Simulation summary

GGA-PBEsol gives I on the Te site in Ca4BiTe2Br (I4/mmm) (site fraction 1/10) a calculated largest eigenvalue gap in the neighborhood of the Fermi level of 0.958 eV and a calculated highest occupied to lowest unoccupied eigenvalue gap of 0.000 eV. HSE06 gives BaLaAu4(100) (I-4m2) (8.4 Å thick layer) an average DOS within approximately ±0.2 eV of the Fermi level of 0.425 states/eV per atom. TM predicts that Rb4Al5In (Imm2) (remark: doubtful: the gap is so narrow that the bands may be crossed or inverted) has a calculated bandgap energy of 0.05 eV. r²SCAN gives Sc5As3Se3 (Pmm2) a bulk modulus B of 31 GPa. GGA-PBEsol predicts that a neutral P vacancy defect in Ba4GeP (Fddd) (24-atom simulation cell) has a mean outward relaxation of the nearest neighbours around the defect of 0.138 Å and a maximum host-atom displacement of 0.145 Å. HSEsol predicts that Ba4MgZn3Ge4 (Imm2) has a calculated bandgap energy of 0.00 eV. PET-OMat-S (machine-learned potential) predicts that NiTi (Pnma) has a formation enthalpy of -0.41 eV atom⁻¹. When NiTi (phase not stated) is measured, the formation enthalpy is -67.8 kJ/mol. GGA-PBEsol gives Zr3Co2Cu3 (P-62m) a bulk modulus B of 144 GPa. r²SCAN+rVV10 predicts that the (101) surface of SrCo2Sb2 (I4/mmm) (12.0 Å film) has a surface energy per unit area of 1.00 J m-2. PET-MAD-S 1.6 (machine-learned potential) gives Ta8RuAlC6 (P-6m2) an elastic tensor component C44 of 111.0 GPa and a VRH Poisson's ratio of 0.287. GGA-PBEsol predicts that a neutral Fe vacancy defect in barium iron tantalate (Fm-3m) (40-atom simulation cell) (remark: not the ground state; doubtful: the moment doesn't fit the electron count, so bands are partly filled on this k-mesh) has a calculated highest occupied to lowest unoccupied eigenvalue gap of 0.000 eV. PBEsol+DMFT predicts that Fe5Co (P-1) has a calculated bandgap energy of 0.00 eV. r²SCAN predicts that a neutral B vacancy in Cr5B2Ge (I4/mcm) (32-atom cell, from the pure elements) has an energy of formation of 2.30 eV. BEEF-vdW gives LaScCu3Ni (P3m1) an average volume per atom of 18.3 A^3/atom. HLE16 gives Hf3ZrO8 (I-42m) a calculated largest eigenvalue gap in the neighborhood of the Fermi level of 4.439 eV and a calculated highest occupied to lowest unoccupied eigenvalue gap of 4.439 eV. r²SCAN predicts that dizirconium silicide (P-62m) has a bulk modulus B of 130 GPa. r²SCAN predicts that Au2Cu2Sn3Bi(11-20) (P3m1) (10.7 Å thick layer) has a mean distance to the closest neighbouring atom of 2.655 Å, a distance between the top and bottom atomic planes of the slab of 8.839 Å and a shortest interatomic distance of 2.596 Å. r²SCAN gives SrAgCu(100) (I-4m2) (8.5 Å thick layer) a vacuum work function of 3.12 eV. SOGGA gives Ta4GaAlC2 (Amm2) an average DOS within approximately ±0.4 eV of the Fermi level of 0.339 states/eV per atom. SevenNet-l3i5 (machine-learned potential) gives SrSnF6 (Fm-3m) (remark: without LO-TO splitting) a maximum zone-center phonon frequency (no LO-TO splitting) of 567 cm-1. OFR2 predicts that Cu4Cd2TiSnSe4Te4 (Amm2) (remark: doubtful: it includes the strain energy of another functional's geometry) has a formation enthalpy of -0.37 eV atom⁻¹. GGA-PBEsol predicts that a neutral Zr vacancy defect (site 1 of 2) in zirconium disulphide (C2/m) (36-atom simulation cell) has a calculated largest eigenvalue gap in the neighborhood of the Fermi level of 1.007 eV and a calculated highest occupied to lowest unoccupied eigenvalue gap of 1.007 eV. In the lab, undoped ZrS2 (P-3m1) shows a band gap of 1.82 eV. r²SCAN predicts that a sheet of NbOBr2 has a calculated largest eigenvalue gap in the neighborhood of the Fermi level of 1.153 eV and a calculated highest occupied to lowest unoccupied eigenvalue gap of 1.153 eV. r²SCAN+rVV10 gives Br on the At site (site 1 of 4) in CdAt3 (C2) (site fraction 1/24) (remark: doubtful: it includes the strain energy of another functional's geometry) a ΔE_sub of -0.59 eV. r²SCAN predicts that Fe substituting for Ni in LaNiO3 (R-3c) (1 in 8) (remark: doubtful: the cells may be in different spin or electronic states, so their differences needn't come from the stated change) has a lattice parameter a of 5.472 Å, a unit cell dimension c of 13.12 Å, an average bond length at the dopant site (6 nearest neighbors) of 1.912 Å and a relative change in mean atomic volume of 2.028 %. HSEsol gives Ag substituting for Al in MoSi2-type Au2Al (I4/mmm) (1 in 9) an average DOS within approximately ±0.4 eV of the Fermi level of 0.207 states/eV per atom. GGA-PBEsol gives Sr2Pt3NiAl4 (C222) an average DOS within approximately ±0.4 eV of the Fermi level of 0.532 states/eV per atom. r²SCAN gives MnFeNiGa (F-43m) an average DOS within approximately ±0.2 eV of the Fermi level of 0.533 states/eV per atom, an avg. Fermi velocity v_F of 2.071 10⁵ m/s, a spin polarization ratio near the Fermi energy of 69.38 % and a largest atomic spin magnetic moment of 3.123 μ_B. vdW-DF-C09 predicts that Bi on the Te site (next to 1 Al) in LaAlTe2 (Pm) (site fraction 1/12) (remark: doubtful: it includes the strain energy of another functional's geometry) has a ΔE_sub of 1.74 eV. HSE06 gives diindium sulfide (P2_1/m) a calculated bandgap energy of 0.00 eV. vdW-DF3-opt2 gives the (010) surface of Sc7Rh2Se2 (Imm2) (21.0 Å film) a vacuum work function of 4.03 eV. PBEsol+DMFT gives HfZrNbS6 (P312) a calculated bandgap energy of 0.00 eV.